According to r2SCAN+U, Ra2CeNbO6 (radium cerium niobium oxide) in C2/m has a nearest neighbours (Nb–O) of 2.00 Å, a nearest neighbours (Ce–O) of 2.36 Å and a nearest neighbours (Ra–O) of 2.90 Å. At the r2SCAN level, DyTiO3Cl in C2/m shows a bulk over shear modulus of 2.33, a longitudinal sound speed of 5.45 km/s, a transverse sound speed of 2.85 km/s, a mean sound speed of 3.19 km/s, a Debye temperature of 386 K and a minimum lattice thermal conductivity of 1.0 W/(m K).